Calculated properties

* tetragonal hafnium titanium vanadium hydride HfTiV₄H₈ (I-4): DFT (r2SCAN) electronic density of states near the Fermi level (within about 0.4 eV) 0.464 states/eV per atom, energy of mixing ΔE_mix (reference states: HfV₂H₄ and TiV₂H₄, both in space group I41/a) 1.448 meV atom⁻¹
* monoclinic SrPb intermetallic (P2₁/m): DFT-PBE electronic density of states near the Fermi level (within about 0.4 eV) 0.462 states/eV per atom
* monoclinic Ge₂MoSi₄W₂ (Cm), neutral Si-site vacancy (next to 5 Ge and 5 W), supercell size: 27 atoms: DFT-PBE electronic density of states near the Fermi level (within about 0.4 eV) 0.350 states/eV per atom
* trigonal Co₃Al₂Fe intermetallic (P-3m1): MS2 electronic density of states near the Fermi level (within about 0.4 eV) 0.311 states/eV per atom, spin polarization around the Fermi energy 52.55 %, largest atomic spin magnetic moment 2.669 μB
* cubic Fe₇Ni intermetallic (Im-3m), Ni-site Au, 1 out of 4: DFT-PBE electronic density of states near the Fermi level (within about 0.4 eV) 0.922 states/eV per atom, spin polarization around the Fermi energy -28.32 %, net magnetic moment of the simulation cell (spin only) 73.33 μB, largest atomic spin magnetic moment 2.589 μB
* trigonal C₄MoSi₃ (P3m1), neutral C-site vacancy (site 3 of 4), supercell size: 32 atoms: GFN1-xTB (tight binding) electronic density of states near the Fermi level (within about 0.4 eV) 0.359 states/eV per atom
* tetragonal GeSiW (I4mm), W-site vanadium, 20% V doping: DFT-PBEsol electronic density of states near the Fermi level (within about 0.4 eV) 0.259 states/eV per atom
* CsCl-type AlRh, Al-site Mo, 25% Mo doping: PW91 electronic density of states near the Fermi level (within about 0.4 eV) 0.843 states/eV per atom, spin polarization around the Fermi energy 33.50 %, net magnetic moment of the simulation cell (spin only) 1.917 μB, largest atomic spin magnetic moment 1.085 μB
* C14 YOs2 (P63/mmc), Hf substituting for Y, 8.33% Hf: WC electronic density of states near the Fermi level (within about 0.4 eV) 0.925 states/eV per atom
* SrIr2 (Fd-3m), Au substituting for Ir, 1 in 16: DFT (r2SCAN) (remark: doubtful) electronic density of states near the Fermi level (within about 0.4 eV) 0.787 states/eV per atom
* monoclinic S₅SeSn₄Te₂ (Cm): DFT (LDA) electronic density of states near the Fermi level (within about 0.4 eV) 0.173 states/eV per atom
* Ge2SbGaTe5 (P3m1): rev-vdW-DF2 electronic density of states near the Fermi level (within about 0.4 eV) 0.348 states/eV per atom
* TiTa2NbAl12 (Pmmm), neutral Al-on-Ta antisite, 32-atom cell: DFT-PBEsol electronic density of states near the Fermi level (within about 0.4 eV) 0.301 states/eV per atom
* tetragonal TiVFe₂ intermetallic (P4/mmm), at a (001) biaxial strain of +1%: DFT (r2SCAN) (remark: doubtful) electronic density of states near the Fermi level (within about 0.4 eV) 0.675 states/eV per atom, spin polarization around the Fermi energy 33.27 %, largest atomic spin magnetic moment 1.536 μB
* tetragonal CHfN₂Zr₂ (I4mm): DFT-PBE electronic density of states near the Fermi level (within about 0.4 eV) 0.247 states/eV per atom
* SnSTe (P3m1): DFT (LDA) electronic density of states near the Fermi level (within about 0.4 eV) 0.355 states/eV per atom
* rhombohedral C₂N₃Zr₅ (R-3m), Zr-site Hf (site 3 of 3), 20% Hf doping: BLYP electronic density of states near the Fermi level (within about 0.4 eV) 0.253 states/eV per atom
* trigonal RhPd₂ intermetallic (P-3m1), neutral Pd-site vacancy, supercell size: 27 atoms: DFT-PBE electronic density of states near the Fermi level (within about 0.4 eV) 1.742 states/eV per atom
* gamma titanium monoaluminide, neutral Ti-site vacancy, supercell size: 32 atoms: r²SCAN+rVV10 electronic density of states near the Fermi level (within about 0.4 eV) 0.825 states/eV per atom
* trigonal AlAsGa₂N₂ (P3m1), neutral As-site vacancy, supercell size: 24 atoms: DFT (LDA) electronic density of states near the Fermi level (within about 0.4 eV) 0.208 states/eV per atom
* orthorhombic TiTaAl₂ intermetallic (Cmmm), Ta-site Hf, 1 out of 9: DFT-PBEsol electronic density of states near the Fermi level (within about 0.4 eV) 0.640 states/eV per atom
* tetragonal iridium(IV) oxide (P4₂/mnm), Ir-site W, 1 out of 8: DFT (LDA) electronic density of states near the Fermi level (within about 0.4 eV) 0.459 states/eV per atom
* tetragonal hafnium zirconium nitride HfZrN₂ (P4/nmm), neutral Hf-site vacancy, supercell size: 32 atoms: DFT-PBEsol electronic density of states near the Fermi level (within about 0.4 eV) 0.269 states/eV per atom
* Au3AgIn (P3m1), Sn substituting for In, 1 in 6: LAK electronic density of states near the Fermi level (within about 0.4 eV) 0.349 states/eV per atom